ordered Si$_{0.5}$Ge$_{0.5}$ (100) surface (space group Iba2), hydrogen-terminated film, 6.8 Å thick
functional: PBE
E$_{vac}$ − E$_{VBM}$: 4.28 eV

ilmenite-type MgGeO$_{3}$ (10-11) surface, 8.2 Å thick layer
functional: PBE
E$_{vac}$ − E$_{VBM}$: 5.95 eV

PbCd4S5 (space group C2/m), (010) surface, 7.8 Å film
functional: r2SCAN
E$_{vac}$ − E$_{VBM}$: 5.20 eV

zinc-blende GaN (space group F-43m), (110) surface, 9.5 Å film
functional: HSE06@PBE
E$_{vac}$ − E$_{VBM}$: 6.66 eV
experiment: GaN (P63mc): ionisation energy = 7.5 eV (p-type; sum of electron affinity and band gap)

ordered Sn$_{0.5}$Ge$_{0.5}$Sb$_{2}$Te$_{4}$ (space group P2/m), 2D form, 1 monolayer
functional: r2SCAN
E$_{vac}$ − E$_{VBM}$: 4.82 eV

InS (space group P6$_{3}$/mmc), 2D form, 1 monolayer
functional: PBEsol+D3
E$_{vac}$ − E$_{VBM}$: 6.41 eV

ordered GeSe$_{0.5}$Te$_{0.5}$ (space group P2$_{1}$/m), 2D form, thickness of 2 layers
functional: LDA
remark: doubtful: the cells may differ in a second way, such as a distortion that only some of them made, so their differences needn't come from the stated change
E$_{vac}$ − E$_{VBM}$: 4.41 eV

Ga$_{2}$AlAs$_{3}$ (100) surface (space group Imm2), 10.2 Å thick layer
functional: PBE
E$_{vac}$ − E$_{VBM}$: 5.07 eV

Janus SnSSe (space group P3m1), sheet, 1 layer
functional: PBE+D3(BJ)
remark: doubtful
E$_{vac}$ − E$_{VBM}$: 5.97 eV

galena (PbS) (space group Fm-3m), (001) surface, 12.0 Å film
functional: r2SCAN
E$_{vac}$ − E$_{VBM}$: 4.62 eV
experiment: PbS (Fm-3m): ionisation energy = 5 eV (photoemission threshold)

2H-Si (11-20) surface, hydrogen-terminated film, 7.7 Å thick
functional: HSE06@PBE
E$_{vac}$ − E$_{VBM}$: 5.29 eV

ordered In$_{0.5}$Al$_{0.5}$As$_{0.5}$Sb$_{0.5}$ (11-20) surface (space group R3m), 6.5 Å thick layer
functional: PBE
E$_{vac}$ − E$_{VBM}$: 4.92 eV

Sr2MgB2S6 (space group C2/m), (100) surface, 14.5 Å film
functional: RPBE
E$_{vac}$ − E$_{VBM}$: 4.37 eV

Al2SeS, sheet
functional: PBE
remark: doubtful
E$_{vac}$ − E$_{VBM}$: 5.13 eV

B1 CdO (001) surface, 4.7 Å thick layer
functional: r²SCAN+D3(BJ)
E$_{vac}$ − E$_{VBM}$: 5.00 eV

GaTe, neutral Ga on the Te site in a sheet, cell size N$_{atoms}$ = 36
functional: HSE06
remark: doubtful
E$_{vac}$ − E$_{VBM}$: 4.82 eV

KNaTe (space group Pnma), (001) surface, 13.9 Å film
functional: r2SCAN
E$_{vac}$ − E$_{VBM}$: 3.63 eV

ordered AlP$_{0.5}$As$_{0.25}$Sb$_{0.25}$ (010) surface (space group Cm), 10.1 Å thick layer
functional: HSE06
E$_{vac}$ − E$_{VBM}$: 5.68 eV

Na2TeO3 (space group Pma2), (100) surface, 10.6 Å film
functional: r2SCAN
E$_{vac}$ − E$_{VBM}$: 4.20 eV

SiTe2 (space group I-42d), (110) surface, 20.0 Å film
functional: PBEsol
E$_{vac}$ − E$_{VBM}$: 5.42 eV

BiSbSeTe2 (space group P2/m), sheet, 2 layers
functional: optB88-vdW
E$_{vac}$ − E$_{VBM}$: 5.20 eV

Li$_{2}$AgCl$_{3}$ (010) surface (space group Immm), 10.5 Å thick layer
functional: HSE06
E$_{vac}$ − E$_{VBM}$: 6.84 eV

ordered Cs$_{0.5}$Rb$_{0.5}$H (11-20) surface (space group R-3m), 4.4 Å thick layer
functional: HSE06@PBE
E$_{vac}$ − E$_{VBM}$: 3.92 eV

4H-SnS2 (space group P63mc), sheet, 3 layers
functional: HSE06
E$_{vac}$ − E$_{VBM}$: 7.24 eV
experiment: SnS2 (P-3m1): ionisation energy = 6.54 eV